First-principles data

Compound & Symmetry & Case & Method & Remark & Result \\
\hline
V₂AlC & P6₃/mmc & Sc substituting for Al & r2SCAN & not checked against measurements & dissolution energy of Sc with elemental bulk Sc and Al as reference states 0.96 eV \\
Ni3Si & Pm-3m & S trapped at a vacancy of Ni, S next to 11 Ni and 1 Si, one Si atom moved from its own site to a site of Ni, including the vacancy's formation, S taken from S2 gas, removed Ni referred to the pure element & PBEsol on rescaled r2SCAN geometries & not checked against measurements & solution energy E_sol excluding zero-point energy 1.20 eV; ZPE-corrected solution energy (ZPE from r2SCAN) 1.22 eV \\
single extra Rh atom in B- and P-containing silicate glass (BPSG) with 3 B and 2 P per 14 Si & - & charge +3, Fermi level at mid-gap, mean over cells' lowest sites & r2SCAN+rVV10 on r2SCAN geometries & not checked against measurements; the glass is a bond-switching model & solution energy relative to bulk Rh 9.05 eV; E_sol (ref. free Rh atom) 3.26 eV \\
excess Sn atom in non-crystalline Ta₂O₅ & - & charge +2, Fermi level at mid-gap, mean over cells' lowest sites & r2SCAN & not checked against measurements; a learned potential made the glass; the glass settled further in some cells & solution energy relative to bulk Sn -1.31 eV; E_sol (ref. free Sn atom) -4.44 eV \\
excess Mg atom in non-crystalline Ti₃₅Al₁₅N₅₀ & - & relaxed from the largest voids, mean over sites & r2SCAN & not checked against measurements; a learned potential made the glass; an estimate, as the glass settled further at some sites & solution energy relative to bulk Mg 0.02 eV \\
MoN & Pnma & Pd substituting for Mo & PBEsol on r2SCAN geometries & not checked against measurements; the perfect host can distort, which makes this less sure & dissolution energy of Pd with elemental bulk Pd and Mo as reference states 2.94 eV \\
Ta₂C & P-3m1 & Pt substituting for Ta & RPBE on r2SCAN geometries & not checked against measurements & dissolution energy of Pt with elemental bulk Pt and Ta as reference states 2.19 eV \\
excess Ru atom in non-crystalline GeSe & - & charge +4, Fermi level at mid-gap, mean over cells' lowest sites & r2SCAN+rVV10 on r2SCAN geometries & not checked against measurements; a learned potential made the glass; charge or spin leaves the guest in some cells & solution energy relative to bulk Ru 1.20 eV; E_sol (ref. free Ru atom) -5.47 eV \\
isolated Ag atom dissolved in a-SiOₓ of composition x = 1.5 & - & charge +1, Fermi level at mid-gap, mean over cells' lowest sites & HSE06 on r2SCAN geometries & not checked against measurements; the glass is a bond-switching model & E_sol (ref. free Ag atom) -0.11 eV \\
W₂N & I4₁/amd & Fe substituting for N & r2SCAN & not checked against measurements; the host's order may not be its lowest; the ideal crystal is unstable in this method & solution energy of Fe relative to bulk Fe and N₂ 5.09 eV \\
organosilicate glass (SiCOH) with CH3/Si = 1 (Si₂₂C₂₂O₃₃H₆₆ model) & - & one NO molecule, at one cell's lowest site, centred 2.16 Å from the nearest atom of the undisturbed glass, closest contact N to H 2.45 Å & r2SCAN on r2SCAN+rVV10 geometries & not checked against measurements; the glass is a bond-switching model; the search can miss sites where the gas takes an electron or reacts & E_sol (vs. free gas, < 0 if bound) -0.04 eV \\
an extra Mg atom in amorphous CaMgSi2O6 & - & charge +1, Fermi level at mid-gap, mean over cells' lowest sites & r2SCAN+rVV10 on r2SCAN geometries & not checked against measurements; a learned potential made the glass; charge or spin leaves the guest in some cells & solution energy relative to bulk Mg -0.97 eV; E_sol (ref. free Mg atom) -2.79 eV \\
W₂C & P-31m & Ga substituting for C, the lowest of the inequivalent sites, rich limits set by the pure elements or spontaneous vacancies, ignoring other compounds & r2SCAN & not checked against measurements & solution energy of Ga under W-rich conditions, relative to bulk Ga 4.60 eV; solution energy of Ga under C-rich conditions, relative to bulk Ga 4.68 eV \\
Cu & Fm-3m & interstitial Br, most stable site, Br taken from Br2 gas & PBEsol on rescaled r2SCAN geometries & not checked against measurements; the small cell strains the interstitial, raising its energy & solution energy E_sol excluding zero-point energy 5.37 eV; ZPE-corrected solution energy (ZPE from r2SCAN) 5.40 eV \\
glassy InGaZnO₄ & - & one Kr atom, at one cell's lowest site, centred 2.27 Å from the nearest atom of the undisturbed glass, closest contact Kr to Zn 2.65 Å & r2SCAN+rVV10 & not checked against measurements; a learned potential made the glass; bonds of the glass change & E_sol (vs. free gas, < 0 if bound) 1.68 eV; change in zero-point energy on dissolution 0.03 eV \\
Co & P6₃/mmc & vacancy-trapped phosphorus, ferromagnetic, P next to 12 Co, including the vacancy's formation, P taken from P2 gas & PBEsol on rescaled RPBE geometries & not checked against measurements & solution energy E_sol excluding zero-point energy -2.22 eV; E_sol incl. RPBE ZPE -2.21 eV \\
single Ni interstitial in low-density amorphous SiO₂ & - & charge -1, Fermi level at mid-gap, mean over cells' lowest sites & HSE06 on r2SCAN geometries & not checked against measurements; the glass is a bond-switching model & E_sol (ref. free Ni atom) 1.35 eV \\
excess Al atom in non-crystalline Ru₃₇Ta₃₇N₂₆ & - & relaxed from the largest voids, mean over sites & PBEsol on r2SCAN geometries & not checked against measurements; a learned potential made the glass & solution energy relative to bulk Al 0.03 eV \\
Ti₂N & P4₂/mnm & I interstitial, most stable site, I next to 8 Ti and 3 N, host Ti/N displaced off the lattice sites, I taken from I2 gas & r2SCAN+rVV10 on rescaled r2SCAN geometries & not checked against measurements; the lowest interstitial has a host atom off its site, which may take a high barrier to reach; in the undisturbed crystal it would dissolve less, bind to vacancies more strongly and perhaps move faster; the small cell strains the interstitial, raising its energy & solution energy E_sol excluding zero-point energy 6.58 eV; ZPE-corrected solution energy (ZPE from r2SCAN) 6.61 eV \\
extra calcium atom in phosphosilicate glass with a 1:8 P-to-Si ratio & - & charge +2, Fermi level at mid-gap, mean over cells' lowest sites & r2SCAN+rVV10 on r2SCAN geometries & not checked against measurements; the glass is a bond-switching model & solution energy relative to bulk Ca -2.70 eV; E_sol (ref. free Ca atom) -4.93 eV \\
excess Ir atom in non-crystalline MgAl₂O₄ & - & charge -1, Fermi level at mid-gap, mean over cells' lowest sites & DD-PBE0 on r2SCAN geometries & not checked against measurements; a learned potential made the glass & E_sol (ref. free Ir atom) -0.76 eV \\
excess Sn atom in non-crystalline WSi₂ & - & relaxed from the largest voids, mean over sites & RPBE on r2SCAN geometries & not checked against measurements; a learned potential made the glass & solution energy relative to bulk Sn 1.22 eV \\
amorphous As2Se3 & - & one He atom, at one cell's lowest site, centred 2.98 Å from the nearest atom of the undisturbed glass, closest contact He to Se 3.08 Å & r2SCAN+rVV10 & not checked against measurements; a learned potential made the glass & E_sol (vs. free gas, < 0 if bound) 0.02 eV; change in zero-point energy on dissolution 0.02 eV \\
glassy LaAlO₃ & - & one H2O molecule, at one cell's lowest site, centred 2.4 Å from the nearest atom of the undisturbed glass, closest contact H to O 1.48 Å & r2SCAN on r2SCAN+rVV10 geometries & not checked against measurements; a learned potential made the glass; for the intact gas, which may also react with the glass & E_sol (vs. free gas, < 0 if bound) -0.46 eV \\